DFT (r2SCAN) gives the (110) surface of phi-AgIn2 (I4/mcm) (ending in In over 2 Ag and, on the other side, ending in 2 In over In) a γ_avg of 0.55 J/m² and an azimuthally averaged mean surface stress (tensile > 0) of 0.8 N/m.
DFT (r2SCAN) predicts that the UCoAs₂ (001) surface (P4/nmm) (U-terminated, with As beneath and, on the other side, terminated by 2 As, with U beneath) has a γ_avg of 1.24 J/m² and an azimuthally averaged mean surface stress (tensile > 0) of -0.8 N/m.
DFT (r2SCAN) predicts that the CaNi₂Si (101̄1) surface (P6₃/mmc) (Si-terminated, with Ni beneath and, on the other side, Ni-terminated, with Ni and Ca beneath) has a γ_avg of 1.69 J/m² and an azimuthally averaged mean surface stress (tensile > 0) of 0.8 N/m.
DFT (r2SCAN) predicts that the Sc₂Rh₅ZnB₂ (210) surface (P4/mbm) (Sc-terminated, with Rh (out of Rh₃Zn) and Sc beneath and, on the other side, Sc-terminated, with Rh₂Zn (out of Rh₃Zn) and Sc beneath) has a γ_avg of 2.24 J/m² and an azimuthally averaged mean surface stress (tensile > 0) of 1.6 N/m.